{"formula": "bare Si(100)-p(2×2) surface with asymmetric dimers", "case": "one impact of a neutral 50 eV Ar atom, incident at 55° from the normal, on a line that passes 0.80 Å from Si at the top and 1.31 Å from Si 1.4 Å below the top, slab at 0 K, depths below the host's highest atom, negative above it", "xc": "r2SCAN molecular dynamics", "remark": "one trajectory, not a mean", "total kinetic energy of the slab atoms after 154.4 fs [eV]": 6.78}
{"formula": "pristine W(100)", "case": "one impact of a neutral 15 eV He atom, incident along the normal, on a line that passes 1.45 Å from W at the top and 1.35 Å from W 1.5 Å below the top, slab at 0 K, depths below the host's highest atom, negative above it", "xc": "r2SCAN molecular dynamics", "remark": "one trajectory, not a mean", "total kinetic energy of the slab atoms after 0.5 fs [eV]": 0.00, "total kinetic energy of the slab atoms after 2.9 fs [eV]": 0.00, "total kinetic energy of the slab atoms after 5.3 fs [eV]": 0.00, "total kinetic energy of the slab atoms after 7.8 fs [eV]": 0.00, "total kinetic energy of the slab atoms after 10.4 fs [eV]": 0.01, "total kinetic energy of the slab atoms after 13.2 fs [eV]": 0.03}
{"formula": "bare Pt(111)", "case": "one impact of a neutral 14.3 eV Xe atom, incident at 45° from the normal, on a line that passes 1.61 Å from Pt at the top and 1.20 Å from Pt at the top, slab at 0 K, depths below the host's highest atom, negative above it", "xc": "r2SCAN molecular dynamics", "remark": "one trajectory, not a mean", "total kinetic energy of the slab atoms after 320.8 fs [eV]": 2.54}
{"formula": "bare monoclinic HfO2(-111)", "case": "one impact of a neutral 25 eV Ar atom, incident along the normal, on a line that passes 0.83 Å from O 1.0 Å below the top and 1.46 Å from Hf 1.5 Å below the top, slab at 0 K, depths below the host's highest atom, negative above it", "xc": "r2SCAN molecular dynamics", "remark": "one trajectory, not a mean", "total kinetic energy of the slab atoms after 207.8 fs [eV]": 8.25}